{"compound": "O1-CoO2", "system": "2D form, layer count 2", "method": "vdW-DF-cx", "average DOS within approximately ±0.2 eV of the Fermi level [states/eV per atom]": 0.904, "DOS spin polarization near E_F [%]": -43.44, "largest atomic spin magnetic moment [μ_B]": 0.544}